| formula | space group | case | functional | remark | result | experimental value |
|---|---|---|---|---|---|---|
| TaNbSb2O10 | Pm | +2.4% biaxial strain in the (001) plane | PBEsol | doubtful | hole effective mass (harmonic mean over directions) 2.197 m0 | - |
| wurtzite ZnSe | P6$_3$mc | (0001)-plane biaxial strain: +0.75% | PBE | - | hole effective mass (harmonic mean over directions) 0.246 m0; E$_{strained}$ − E$_{unstrained}$ 1.174 meV per atom; mean biaxial stress (tension positive) 0.987 GPa | unstrained ZnSe (zincblende, F-43m): hole mass 0.6 m_e (300 K) |